Computed values

KRbTe (P63/mmc) by HSE06, on r²SCAN+rVV10's cells -> slope of the HSE06 band gap with pressure 175 meV per GPa, HSE06 gap's slope with the logarithm of the volume -2.73 eV
Ba4NI4F (Pban) by HSE06, on r²SCAN+rVV10's cells -> slope of the HSE06 band gap with pressure -153 meV per GPa, HSE06 gap's slope with the logarithm of the volume 3.83 eV
antifluorite Rb2Se (Fm-3m) by HSE06, on r²SCAN+rVV10's cells -> slope of the HSE06 band gap with pressure 128 meV per GPa, HSE06 gap's slope with the logarithm of the volume -2.10 eV
CsAgBr2 (P4/nmm) by HSE06, on r²SCAN+rVV10's cells -> slope of the HSE06 band gap with pressure 101 meV per GPa, HSE06 gap's slope with the logarithm of the volume -1.98 eV
LiRbTe (P4/nmm) by HSE06, on r²SCAN+rVV10's cells -> slope of the HSE06 band gap with pressure 170 meV per GPa, HSE06 gap's slope with the logarithm of the volume -3.54 eV
Rb5S2Cl (Pnma) by HSE06, on r²SCAN+rVV10's cells -> slope of the HSE06 band gap with pressure 294 meV per GPa, HSE06 gap's slope with the logarithm of the volume -2.83 eV
HgKF3 (R3c) by HSE06, on r²SCAN's cells -> slope of the HSE06 band gap with pressure 30 meV per GPa, HSE06 gap's slope with the logarithm of the volume -1.30 eV
Sr4SiI4 (C2/m) by HSE06, on r²SCAN+rVV10's cells -> slope of the HSE06 band gap with pressure -201 meV per GPa, HSE06 gap's slope with the logarithm of the volume 3.47 eV
AlScBa2Te2Se3 (Cmc21) by HSE06, on r²SCAN+rVV10's cells -> slope of the HSE06 band gap with pressure -57 meV per GPa, HSE06 gap's slope with the logarithm of the volume 1.79 eV
GaScBa2Te5 (Cmc21) by HSE06, on r²SCAN+rVV10's cells -> slope of the HSE06 band gap with pressure -57 meV per GPa, HSE06 gap's slope with the logarithm of the volume 1.88 eV
HgAgF3 (R3c) by HSE06, on r²SCAN's cells -> slope of the HSE06 band gap with pressure -21 meV per GPa, HSE06 gap's slope with the logarithm of the volume 1.19 eV
Cs5S2Cl (P21/c) by HSE06, on r²SCAN+rVV10's cells -> slope of the HSE06 band gap with pressure 224 meV per GPa, HSE06 gap's slope with the logarithm of the volume -2.69 eV